HSE06 on r²SCAN geometries run on amorphous indium-gallium oxide (3:1 In:Ga), In atom (bonded to 7 O; 3.25 Å from the defect) at interstitial H (charge +1; as a hydroxyl; nearest metals In at 2.6 Å, Ga at 2.6 Å, Ga at 2.7 Å, In at 2.9 Å and In at 2.9 Å) (remark: such values missed their lab check, which had only other elements; a learned potential made the glass; the sign means little, as η is near 1) finished: C_Q (e²qQ/h) of ¹¹⁵In = 78 MHz
HSE06 on r²SCAN geometries run on amorphous indium gallium zinc oxide with an atomic ratio of In:Ga:Zn = 5:1:3, In atom (bonded to 6 O at 2.14 to 2.25 Å), defect-free quenched configuration #6 (remark: such values missed their lab check, which had only other elements; a learned potential made the glass) finished: C_Q (e²qQ/h) of ¹¹⁵In = 176 MHz
DFT-r2SCAN run on amorphous indium-gallium oxide (2:1 In:Ga), In atom (bonded to 6 O; 2.98 Å from the defect) at an O vacancy holding one H (charge +1; as H on metal; the missing O was bonded to 4 In; nearest metals In at 2.0 Å, In at 2.3 Å, In at 2.4 Å, In at 2.5 Å and In at 3.3 Å) (remark: such values missed their lab check, which had only other elements; a learned potential made the glass; includes a lasting rearrangement of the glass) finished: C_Q (e²qQ/h) of ¹¹⁵In = 191 MHz, EFG asymmetry parameter η = 0.71
HSE06 on r²SCAN geometries run on amorphous indium-zinc oxide (5:1 In:Zn), In atom (bonded to 6 O; 2.61 Å from the defect) (the higher in coupling of 2 such) at interstitial H (charge -1; as a hydroxyl; nearest metals Zn at 2.5 Å, In at 2.6 Å, In at 2.6 Å, In at 2.7 Å and In at 3.1 Å) (remark: such values missed their lab check, which had only other elements; a learned potential made the glass; it may ionize in a larger cell; metals trap two of the electrons, and in HSE06 such forms are almost never as stable as charge +1; includes a lasting rearrangement of the glass) finished: C_Q (e²qQ/h) of ¹¹⁵In = 156 MHz
DFT-r2SCAN run on amorphous In-Zn oxide (In:Zn = 1:1), In atom (bonded to 5 O and 1 H; to 5 O without the defect; 1.93 Å from the defect) at interstitial H (charge -1; as H on metal; nearest metals Zn at 1.6 Å, In at 1.9 Å, Zn at 2.2 Å, In at 3.2 Å and In at 3.2 Å) (remark: such values missed their lab check, which had only other elements; a learned potential made the glass; usually not the lowest form at this charge) finished: C_Q (e²qQ/h) of ¹¹⁵In = -72 MHz, EFG asymmetry parameter η = 0.56
LAK on r²SCAN geometries run on amorphous indium gallium zinc oxide with an atomic ratio of In:Ga:Zn = 5:1:6, In atom (bonded to 5 O; 3.48 Å from the defect) at interstitial H (charge -1; as a hydroxyl; nearest metals Zn at 2.3 Å, Zn at 2.6 Å, In at 2.7 Å, In at 2.9 Å and In at 2.9 Å) (remark: such values missed their lab check, which had only other elements; a learned potential made the glass; it may ionize in a larger cell; metals trap two of the electrons, and in HSE06 such forms are almost never as stable as charge +1; includes a lasting rearrangement of the glass) finished: C_Q (e²qQ/h) of ¹¹⁵In = 194 MHz
LAK on r²SCAN geometries run on amorphous indium-gallium oxide (1:2 In:Ga), In atom (with a share of the trapped electrons; neighbours O at 2.19, 2.20 and 2.46 Å; nearest metal In at 3.01 Å; 2.85 Å from the defect) at interstitial H (charge -1; as a hydroxyl; nearest metals Ga at 2.5 Å, Ga at 2.6 Å, In at 2.9 Å, In at 3.1 Å and Ga at 3.3 Å) (remark: such values missed their lab check, which had only other elements; a learned potential made the glass; it may ionize in a larger cell; metals trap two of the electrons, and in HSE06 such forms are almost never as stable as charge +1) finished: C_Q (e²qQ/h) of ¹¹⁵In = 300 MHz, EFG asymmetry parameter η = 0.33
DFT-r2SCAN run on amorphous indium gallium zinc oxide with an atomic ratio of In:Ga:Zn = 2:1:2, In atom (bonded to 5 O at 2.08 to 2.57 Å), defect-free quenched configuration #6 (remark: such values missed their lab check, which had only other elements; a learned potential made the glass; the sign means little, as η is near 1) finished: C_Q (e²qQ/h) of ¹¹⁵In = 249 MHz, EFG asymmetry parameter η = 0.99
DFT-r2SCAN run on amorphous indium gallium zinc oxide with an atomic ratio of In:Ga:Zn = 2:3:1, In atom (neighbours O at 2.03, 2.11, 2.11 and 2.12 Å; nearest metal Zn at 2.85 Å; 2.0 Å from the defect) at an O vacancy (charge +2; the missing O was bonded to 2 In, 1 Ga and 1 Zn; nearest metals In at 2.0 Å, Zn at 2.0 Å, In at 2.4 Å, Ga at 2.6 Å and Ga at 3.6 Å) (remark: such values missed their lab check, which had only other elements; a learned potential made the glass) finished: C_Q (e²qQ/h) of ¹¹⁵In = -295 MHz, EFG asymmetry parameter η = 0.61
HSE06 on r²SCAN geometries run on amorphous indium-zinc oxide (2:1 In:Zn), In atom (bonded to 6 O at 2.07 to 2.29 Å), defect-free quenched configuration #8 (remark: such values missed their lab check, which had only other elements; a learned potential made the glass) finished: C_Q (e²qQ/h) of ¹¹⁵In = 152 MHz
LAK on r²SCAN geometries run on amorphous indium gallium zinc oxide with an atomic ratio of In:Ga:Zn = 3:2:1, In atom (neighbours O at 2.11, 2.19, 2.19, 2.19 and 2.25 Å; H at 1.89 Å; nearest metal Ga at 3.07 Å; 1.89 Å from the defect) at an O vacancy holding one H (charge -1; as H on metal; the missing O was bonded to 2 In and 1 Ga; nearest metals In at 1.9 Å, In at 2.1 Å, Ga at 2.4 Å, Ga at 3.3 Å and Ga at 3.4 Å) (remark: such values missed their lab check, which had only other elements; a learned potential made the glass; it may ionize in a larger cell; metals trap two of the electrons, and in HSE06 such forms are almost never as stable as charge +1) finished: C_Q (e²qQ/h) of ¹¹⁵In = 149 MHz, EFG asymmetry parameter η = 0.56
DFT-r2SCAN run on amorphous indium-gallium oxide (1:5 In:Ga), In atom (bonded to 6 O; 3.76 Å from the defect) at an O vacancy holding one H (charge +1; as H on metal; the missing O was bonded to 3 Ga; nearest metals Ga at 1.9 Å, Ga at 2.1 Å, Ga at 2.4 Å, Ga at 3.4 Å and Ga at 3.6 Å) (remark: such values missed their lab check, which had only other elements; a learned potential made the glass; includes a lasting rearrangement of the glass) finished: C_Q (e²qQ/h) of ¹¹⁵In = -133 MHz, EFG asymmetry parameter η = 0.18